## SnGeSi6 in P-42m
r²SCANh results
calculated smallest direct gap: 0.763 eV

## ZrSe2, two-dimensional (2D) nanosheet
DFT-r2SCAN results
calculated smallest direct gap: 1.458 eV

## Hf3ZrO8 in Amm2, +2% [001] uniaxial strain, lateral dimensions fixed
GLLB-SC results
calculated smallest direct gap: 7.769 eV

## Na5Cl3I2 in C2/m, -1% isotropic strain within the (001) plane
DFT-PBE results
calculated smallest direct gap: 3.508 eV

## FeAsI in Pmn2_1
LDA (VWN) results
calculated smallest direct gap: 0.581 eV

## Al3P2As in P3m1
DFT-r2SCAN results
calculated smallest direct gap: 2.923 eV

## cubic PbTiO3, P = 4 GPa
HSEsol results
calculated smallest direct gap: 2.692 eV

## InAl2As3 in P3m1, +0.8% uniaxial strain along [0001]
PBE0 results
calculated smallest direct gap: 2.243 eV